At the B2GP-PLYP-D3(BJ)//ωB97X-D3(BJ) level, the gas-phase dissociative ionization e⁻ + GeHEt2 → GeHEt + C2H5⁺ + 2 e⁻ (remark: not checked against measurements) shows a thermochemical onset at 0 K of 10.06 eV.

According to B2GP-PLYP-D3(BJ)//ωB97X-D3(BJ), the gas-phase dissociative ionization e⁻ + PdCp(NH2) → PdCp⁺ + NH2 + 2 e⁻ (remark: not checked against measurements) has a thermochemical onset at 0 K of 9.21 eV.

At the PBE0-D3(BJ)//ωB97X-D3(BJ) level, the gas-phase dissociative ionization e⁻ + i-C3F7CN → CF3CFCN + CF3⁺ + 2 e⁻ (parent molecule: heptafluoroisobutyronitrile) shows a thermochemical onset at 0 K of 12.20 eV.

According to B2GP-PLYP-D3(BJ)//ωB97X-D3(BJ), the gas-phase dissociative electron attachment e⁻ + 4-MeOC6H4NH2 → C7H7O⁻ (SMILES COc1cc[c]cc1) + NH2 (parent molecule: 4-methoxyaniline) (remark: not checked against measurements) has a thermochemical onset at 0 K of 3.34 eV.

At the PBE0-D3(BJ)//ωB97X-D3(BJ) level, electron-impact dissociative attachment of CHClBr gas forming CHCl and Br⁻ (remark: not checked against measurements; a ground state's spin is unsure) shows a thermochemical onset at 0 K of 0.00 eV.

According to B2GP-PLYP-D3(BJ)//ωB97X-D3(BJ), the gas-phase DEA reaction MnBr(CO)2 + e⁻ → Mn(CO)2⁻ + Br (remark: not checked against measurements; spin-contaminated; a ground state's spin is unsure) has a thermochemical onset at 0 K of 3.06 eV.

At the PBE0-D3(BJ)//ωB97X-D3(BJ) level, the gas-phase dissociative ionization e⁻ + SiOCl(OH) → SiOCl + OH⁺ + 2 e⁻ (remark: not checked against measurements) shows a thermochemical onset at 0 K of 18.01 eV.

At the r2SCAN-D4//ωB97X-D3(BJ) level, electron-impact dissociative attachment of InCl2(PH3) gas forming InCl(PH3) and Cl⁻ (remark: not checked against measurements) shows a thermochemical onset at 0 K of -1.25 eV.

At the ωB97M-V//ωB97X-D3(BJ) level, the gas-phase dissociative ionization e⁻ + GeMe(OH)2 → Ge(OH)2⁺ + CH3 + 2 e⁻ (remark: not checked against measurements) shows a thermochemical onset at 0 K of 10.65 eV.

At the CCSD(T)//ωB97X-D3(BJ) level, the gas-phase dissociative electron attachment e⁻ + TeF → Te⁻ + F (remark: not checked against measurements) shows a thermochemical onset at 0 K of 1.61 eV.

According to r2SCAN-D4//ωB97X-D3(BJ), the gas-phase dissociative ionization e⁻ + WOCl4(OMe2) → WOCl3(OMe2)⁺ + Cl + 2 e⁻ (remark: not checked against measurements) has a thermochemical onset at 0 K of 10.20 eV.

At the CCSD(T)//ωB97X-D3(BJ) level, the gas-phase dissociative electron attachment e⁻ + CF2CFCF2 → CF2=C=CF2 + F⁻ (parent molecule: pentafluoroallyl radical) (remark: not checked against measurements) shows a thermochemical onset at 0 K of -0.72 eV.